Formula, System, Method, Remark, Result
gaseous Al(iBu)3, name: triisobutylaluminium (TIBA), binary-encounter-Bethe (BEB) theory on G0W0 levels//ωB97X-D3(BJ), this method missed its lab check, peak total electron-impact ionization cross section 39.6 Å²
gaseous GaHBr, name: bromohydridogallium, binary-encounter-Bethe (BEB) theory on G0W0 levels//ωB97X-D3(BJ), this method missed its lab check, peak total electron-impact ionization cross section 8.22 Å²
gaseous Si(OMe), name: methoxosilicon, binary-encounter-Bethe (BEB) theory on G0W0 levels//ωB97X-D3(BJ), this method missed its lab check, peak total electron-impact ionization cross section 8.51 Å²
gaseous Mg(CF3)2, name: bis(trifluoromethyl)magnesium, binary-encounter-Bethe (BEB) theory on G0W0 levels//ωB97X-D3(BJ), this method missed its lab check, peak total electron-impact ionization cross section 12.6 Å²
gaseous Pt(CO)2(py), name: dicarbonyl(pyridine)platinum, binary-encounter-Bethe (BEB) theory on G0W0 levels//ωB97X-D3(BJ), not checked against measurements, peak total electron-impact ionization cross section 27.2 Å²; electron energy at the peak of the ionization cross section 78 eV
gaseous GeI, name: iodogermylidyne radical, binary-encounter-Bethe (BEB) theory on Hartree-Fock orbitals with an ωB97M-V threshold, this method missed its lab check, peak total electron-impact ionization cross section 9.80 Å²
gaseous SnCl4(OMe2), name: tetrachloro(dimethyl ether)tin, binary-encounter-Bethe (BEB) theory on Hartree-Fock orbitals with an ωB97M-V threshold, this method missed its lab check, peak total electron-impact ionization cross section 21.9 Å²
gaseous BCl2(NH2), name: aminodichloroborane, binary-encounter-Bethe (BEB) theory on Hartree-Fock orbitals with an ωB97M-V threshold, this method missed its lab check, peak total electron-impact ionization cross section 10.1 Å²
gaseous Zn(allyl)Cl, name: (allyl)chlorozinc, binary-encounter-Bethe (BEB) theory on G0W0 levels//ωB97X-D3(BJ), this method missed its lab check, peak total electron-impact ionization cross section 14.2 Å²
gaseous CoCp(N2), name: (cyclopentadienyl)(dinitrogen)cobalt, binary-encounter-Bethe (BEB) theory on G0W0 levels//ωB97X-D3(BJ), not checked against measurements, peak total electron-impact ionization cross section 19.4 Å²; electron energy at the peak of the ionization cross section 84 eV
gaseous GeH3(iPr), name: isopropylgermane, binary-encounter-Bethe (BEB) theory on G0W0 levels//ωB97X-D3(BJ), this method missed its lab check, peak total electron-impact ionization cross section 13.7 Å²
gaseous Ga(NH2), name: amidogallium, binary-encounter-Bethe (BEB) theory on Hartree-Fock orbitals with an ωB97M-V threshold, this method missed its lab check, peak total electron-impact ionization cross section 5.89 Å²